G0W0 with the Bethe-Salpeter equation (from r2SCAN) run on MgZnO2 (P4/mmm) finished: lowest direct exciton energy (G0W0+BSE) = 5.25 eV, calculated exciton binding energy included in the optical gap = 0.24 eV
r2SCAN run on Sc4P3 (R-3m) finished: volume per atom = 20 Å³ per atom